Computed values

At the DFT (PBEsol) level, UAg2Si2 in I4/mmm shows a lowest q = 0 optical phonon frequency ν_opt (minus sign if imaginary) of 100.3 1/cm. According to r2SCAN meta-GGA, NiPd4In in Cmmm (pressure: 1.5 GPa) has a magnetic moment per atom of 0.18 μB/atom. At the SevenNet-l3i5 (machine-learned potential) level, Na3ClBr2 in P-3m1 shows an E_f of -1.71 eV/atom. At the vdW-DF-cx level, Ba3CaHf2Se8 in P-3m1 shows a computed bandgap energy of 1.77 eV.